1. Hg2Mg2PbTe5 [R3m]: PBEsol formation energy per atom -0.39 eV/atom